| crystal | system | method | out-of-plane kinetic energy of the aluminum atom at 10.12 fs [eV] | out-of-plane kinetic energy of the aluminum atom at 19.36 fs [eV] | out-of-plane kinetic energy of the aluminum atom at 29.1 fs [eV] | out-of-plane kinetic energy of the aluminum atom at 39.37 fs [eV] | out-of-plane kinetic energy of the aluminum atom at 50.34 fs [eV] | out-of-plane kinetic energy of the aluminum atom at 62.27 fs [eV] |
|---|---|---|---|---|---|---|---|---|
| bare Al(111) | recoil ejection of Al from the surface, kick 25° from the outward normal at a random open azimuth to the Al atom, which has 9 Al-Al bonds to the surface and is outermost, 0.83 nm² cell at 0 K, one trajectory after a recoil of 5.38 eV | r2SCAN molecular dynamics | 4.16 | 3.85 | 3.54 | 3.13 | 2.60 | 2.04 |